Simulation summary

r2SCAN meta-GGA run on Sc4Si2C (space group Fmmm) finished: density of states within about 0.4 eV of the Fermi energy = 0.236 states/eV per atom
DFT-LDA run on CuAu-ordered CuInS₂ (space group P4̄m2, no. 115), Ga_In, 1-in-8 replacement (remark: doubtful: it includes the strain energy of another functional's geometry) finished: ΔE_sub = -0.4 eV
r2SCAN meta-GGA run on TaNb₄Si₃ (space group C2/c, no. 15), neutral V_Nb, 32-site supercell finished: average nearest-neighbor outward relaxation at the defect site = -0.002 Å, largest displacement of a host atom = 0.101 Å
r2SCAN meta-GGA run on TbTi₂Ga₄ (space group I4/mmm, no. 139), Nb_Ti, 1-in-8 replacement finished: density of states within about 0.4 eV of the Fermi energy = 0.669 states/eV per atom, spin polarization near EF = -26.75 %, total spin moment ms of the cell = 30.73 μB, largest local spin magnetic moment μ_spin = 5.946 μB
r2SCAN meta-GGA run on CuAlSTe (space group I2₁2₁2₁, no. 24), Co_Al, 1-in-8 replacement finished: total spin moment ms of the cell = 2.099 μB, largest local spin magnetic moment μ_spin = 2.205 μB
HSE06 hybrid DFT run on YZrSe₃ (space group P1̄, no. 2) finished: density of states within about 0.4 eV of the Fermi energy = 0.392 states/eV per atom
MS-PBEl run on Au₉AgIn₂ (space group P4/mmm, no. 123), Pd_Au (site 2 of 4), 1-in-18 replacement finished: density of states within about 0.4 eV of the Fermi energy = 0.316 states/eV per atom
r2SCAN meta-GGA run on V2CrGaO6 (space group R3) finished: largest local spin magnetic moment μ_spin = 2.441 μB
GFN1-xTB (tight binding) run on HfSi₄Ge₂C₇ (space group Cm, no. 8) (remark: doubtful: it includes the strain energy of another functional's geometry) finished: formation energy referenced to the Imm2 phases of HfSi₆C₇ and HfGe₆C₇ = -120.5 meV per atom
DFT (PBEsol) run on RuCo₂PtAl₄ (space group R3̄m, no. 166), neutral V_Co, 32-atom supercell, referenced to the pure elements (remark: doubtful) finished: energy of formation = 1.1 eV
DFT-LDA run on Cd₂Zn₃S₄Se (space group Imm2, no. 44), (1 0 0) face, t_film = 7.9 Å finished: ionization potential = 6.0 eV
HSE06 hybrid DFT run on CsTlCu₂Cl₄ (space group I222, no. 23), (0 1 0) face, t_film = 11.9 Å finished: ⟨dNN⟩ = 2.421 Å, slab thickness between the outermost nuclei = 10.53 Å, closest atom–atom distance = 2.109 Å
r2SCAN meta-GGA run on Mg₂Cd₂S₃Se (space group Cmmm, no. 65), neutral V_Se, 32-atom supercell, referenced to the pure elements finished: energy of formation = 3.0 eV
DFT-LDA run on Cs3Rb2I5 (space group C2/m), (100) surface, 7.6 Å film finished: electron affinity (EA) = 2.2 eV
r2SCAN+rVV10 run on YFe6Si6 (space group P6/mmm), (10-11) surface, 7.4 Å film finished: theoretical bandgap energy = 0.0 eV
DFT (PBEsol) run on VRu₃ (space group P6₃/mmc, no. 194), (0001) face, t_film = 6.3 Å finished: E_vac − EF = 4.8 eV
r2SCAN meta-GGA run on Y₅CS₅ (space group C2/m, no. 12) finished: average volume per atom = 22 Å³ per atom
HSE06 hybrid DFT run on Cd₃HgS₃Se (space group Cm, no. 8) finished: closest atom–atom distance = 2.545 Å
TM run on Pt₈Ag₄Se₁₅S (space group Pm, no. 6) finished: density of states within about 0.4 eV of the Fermi energy = 0.474 states/eV per atom
r2SCAN+D3(BJ)-ATM run on Ca₂MgAl₃ (space group R3̄m, no. 166), Sn_Al, 1-in-24 replacement finished: ΔE_sub = -0.5 eV
DFT (PBEsol) run on In₂GaAs₃ (space group Cmc2₁, no. 36) finished: average volume per atom = 26 Å³ per atom
PET-OMat-S (machine-learned potential) run on Ba₃Sr₅Ca₂Zn₂ (space group Imm2, no. 44) finished: aggregate shear-wave velocity VS = 1.601 km/s, elastic-constant Debye temperature TD = 147.3 K
r2SCAN meta-GGA run on NaNiO6I (space group P312), (11-20) surface, 7.4 Å film finished: E_surf = 1.2 J/m²
HSE06 hybrid DFT run on chalcopyrite CdGeP2 (space group I-42d), Si substituting for P, 1 in 16 (remark: doubtful: it includes the strain energy of another functional's geometry) finished: ΔE_sub = 1.6 eV
HSEsol run on MoRh₂Zn (space group P4/mmm, no. 123), (1 1 0) face, t_film = 3.9 Å finished: density of states within about 0.2 eV of the Fermi energy = 0.660 states/eV per atom
DFT (PBEsol) run on Mo2IrCo (space group P4/mmm) finished: lowest zone-centre optic mode frequency (negative when imaginary) = 121.9 1/cm
optPBE-vdW run on TiRh₂Sn (space group I4/mmm, no. 139), W_Ti, 1-in-8 replacement finished: density of states within about 0.4 eV of the Fermi energy = 0.642 states/eV per atom
r2SCAN meta-GGA run on LiVO₂ (space group I4₁/amd, no. 141), neutral Li_V, 32-atom supercell, referenced to the pure elements (remark: doubtful: the run may have ended in a false, metastable or unconverged electronic or spin state) finished: energy of formation = 0.5 eV
BLYP run on AlSnS₂ (space group R3̄m, no. 166), (112̄0) face, t_film = 3.5 Å finished: E_vac − EF = 4.7 eV
HSE06 hybrid DFT run on Mo3VS6Se2 (space group P-6m2), Cl substituting for S (site 2 of 3), 1 in 18 finished: density of states within about 0.4 eV of the Fermi energy = 0.164 states/eV per atom, spin polarization near EF = -33.86 %, total spin moment ms of the cell = 2.01 μB, largest local spin magnetic moment μ_spin = 1.251 μB
r2SCAN meta-GGA run on BaHfWN₄ (space group P2₁/m, no. 11), (1 1 0) face, t_film = 7.9 Å finished: E_surf = 0.9 J/m²
r2SCAN meta-GGA run on La₄AgAl (space group P4/mmm, no. 123) finished: density of states within about 0.4 eV of the Fermi energy = 1.138 states/eV per atom